Simulation summary

r²SCAN run on cubic ZnS (F-43m) with In/(In+Zn) = 3.12% (8.0×10²⁰ cm⁻³), periodic array of neutral dopants, at the undoped r2SCAN lattice, site symmetry -43m (remark: not checked against measurements) finished: mean nearest-neighbour distance of indium = 2.598 Å, displacement Δr of In relative to the host lattice site = 0.00 Å, total moment μ_tot per dopant = 0.93 Bohr magnetons, mean bond distance between the atom to be replaced and its first neighbours in the perfect host crystal = 2.334 Å